Computed values

r2SCAN on r2SCAN+rVV10 geometries predicts that a surface O atom (bonded to Si; accepting an H bond from N, accepting an H bond from O; level with the adsorbate-free surface's top heavy atom) beside reacted Zr(NEtMe)4 (turned into C12H34N4Zr (with H2 from the slab, on O)) on α-cristobalite SiO$_2$(101) surface with 4.9 single silanol groups per nm² (θ = 0.61 nm⁻²) (remark: other products may be lower) has an O Bader charge (ground state) of -1.54 e and a Bader charge on O in the core-hole state, including the charge of the hole of -0.86 e.